Calculations on Hf2RuN3 in I4/mmm with LDA yield a density of states within about 0.2 eV of the Fermi level of 0.351 states/eV per atom.